Simulation summary

r2SCAN+rVV10 predicts that orthorhombic Mg4HgS5 [Cmc2_1] has a density of 3.31 g/cm^3, a decomposition energy ΔE_d (compound minus competing phases) of 51 meV/atom and a cohesive energy per atom of 3.69 eV/atom.

r2SCAN+U predicts that tetragonal Sr3Ga2O6 [I4/mmm] has a density of 5.53 g/cm^3 and a decomposition energy ΔE_d (compound minus competing phases) of 16 meV/atom.

LDA gives hexagonal NdNi6Ge4 [P-6m2] a density of 9.03 g/cm^3, a decomposition energy ΔE_d (compound minus competing phases) of 11 meV/atom and a density of states at the Fermi energy of 0.64 per eV per atom.

As measured, Cu2ZnGeS4 (tetragonal) has a density of 4.3561 g/cm³ (calculated from X-ray cell). r²SCAN gives kesterite Cu2ZnGeS4 [I-4] a density of 4.40 g/cm^3, a decomposition energy ΔE_d (compound minus competing phases) of -6 meV/atom and a cohesive energy per atom of 3.67 eV/atom.

r2SCAN+rVV10 gives rhombohedral Pb4SeS3 [R-3m] a density of 7.75 g/cm^3, a decomposition energy ΔE_d (compound minus competing phases) of 4 meV/atom and a cohesive energy per atom of 3.71 eV/atom.

r²SCAN gives Hf4TlN2 [Cmcm] a density of 14.06 g/cm^3, a decomposition energy ΔE_d (compound minus competing phases) of 123 meV/atom, a cohesive energy per atom of 6.35 eV/atom and a density of states at the Fermi energy of 0.32 per eV per atom.

Measurements on VAl10 (Fd-3m) find a density of 2.79 g/cm³ (pycnometric). r²SCAN gives cubic VAl10 [Fd-3m] a density of 2.89 g/cm^3, a decomposition energy ΔE_d (compound minus competing phases) of 25 meV/atom, a cohesive energy per atom of 3.79 eV/atom and a density of states at the Fermi energy of 0.40 per eV per atom.

r²SCAN predicts that cubic Ru3Pt [Pm-3m] has a density of 14.87 g/cm^3, a decomposition energy ΔE_d (compound minus competing phases) of 82 meV/atom, a cohesive energy per atom of 6.08 eV/atom and a density of states at the Fermi energy of 1.09 per eV per atom.

r2SCAN+rVV10 predicts that C4H4I2 [P-1] has a density of 3.13 g/cm^3, a decomposition energy ΔE_d (compound minus competing phases) of 298 meV/atom and a cohesive energy per atom of 4.14 eV/atom.

r²SCAN predicts that orthorhombic Pd3Cu13 [Amm2] has a density of 9.77 g/cm^3, a decomposition energy ΔE_d (compound minus competing phases) of 13 meV/atom, a cohesive energy per atom of 4.00 eV/atom and a density of states at the Fermi energy of 0.29 per eV per atom.

r2SCAN+rVV10 gives orthorhombic Sb4Te3S3 [Pmc2_1] a density of 5.58 g/cm^3, a decomposition energy ΔE_d (compound minus competing phases) of 44 meV/atom and a cohesive energy per atom of 2.97 eV/atom.

Measurements on BaSi2 (P-3m1) find a density of 4.26 g/cm³ (high-pressure form, EuGe2 type). r2SCAN+rVV10 gives trigonal barium disilicide a density of 4.25 g/cm^3, a decomposition energy ΔE_d (compound minus competing phases) of 12 meV/atom, a cohesive energy per atom of 4.41 eV/atom and a density of states at the Fermi energy of 0.28 per eV per atom.

r²SCAN predicts that hexagonal HoY3 [P6_3/mmc] has a density of 5.39 g/cm^3, a decomposition energy ΔE_d (compound minus competing phases) of 2 meV/atom and a density of states at the Fermi energy of 0.87 per eV per atom.

r²SCAN gives orthorhombic Y3Al4 [Immm] a density of 3.85 g/cm^3, a decomposition energy ΔE_d (compound minus competing phases) of 26 meV/atom, a cohesive energy per atom of 4.32 eV/atom and a density of states at the Fermi energy of 0.48 per eV per atom.

r2SCAN+rVV10 predicts that monoclinic Ga3V(NO2)4(NO3)16 [C2] has a density of 2.50 g/cm^3, a decomposition energy ΔE_d (compound minus competing phases) of 21 meV/atom and a cohesive energy per atom of 3.85 eV/atom.

r²SCAN gives tetragonal Mg4CdTl3 [P4/mmm] a density of 7.38 g/cm^3, a decomposition energy ΔE_d (compound minus competing phases) of 18 meV/atom, a cohesive energy per atom of 1.81 eV/atom and a density of states at the Fermi energy of 0.34 per eV per atom.

r²SCAN predicts that hexagonal Zr5GeSb3 [P6_3/mcm] has a density of 7.77 g/cm^3, a decomposition energy ΔE_d (compound minus competing phases) of -21 meV/atom, a cohesive energy per atom of 5.32 eV/atom and a density of states at the Fermi energy of 0.49 per eV per atom.

r²SCAN predicts that tetragonal Cu3BS4 [I-42m] has a density of 4.37 g/cm^3, a decomposition energy ΔE_d (compound minus competing phases) of -18 meV/atom, a cohesive energy per atom of 4.11 eV/atom and a density of states at the Fermi energy of 0.59 per eV per atom.

r2SCAN+rVV10 predicts that triclinic OsSi4P4 [P1] has a density of 4.69 g/cm^3, a decomposition energy ΔE_d (compound minus competing phases) of -84 meV/atom and a cohesive energy per atom of 5.05 eV/atom.

r²SCAN predicts that Ag2SiP2 [I-42d] has a density of 5.53 g/cm^3, a decomposition energy ΔE_d (compound minus competing phases) of -15 meV/atom and a cohesive energy per atom of 3.55 eV/atom.

r2SCANh gives monoclinic CaMg7Zn16As16 [C2/m] a density of 5.30 g/cm^3 and a decomposition energy ΔE_d (compound minus competing phases) of 4 meV/atom.

rev-vdW-DF2 predicts that tetradymite-type Sb2Te2Se [R-3m] has a density of 5.72 g/cm^3 and a decomposition energy ΔE_d (compound minus competing phases) of 25 meV/atom.

r²SCAN predicts that hexagonal HfBeSi [P6_3/mmc] has a density of 8.53 g/cm^3, a decomposition energy ΔE_d (compound minus competing phases) of -89 meV/atom, a cohesive energy per atom of 5.65 eV/atom and a density of states at the Fermi energy of 0.12 per eV per atom.

r²SCAN gives orthorhombic NaAlP2S6 [Fdd2] a density of 2.15 g/cm^3, a decomposition energy ΔE_d (compound minus competing phases) of -34 meV/atom and a cohesive energy per atom of 3.68 eV/atom.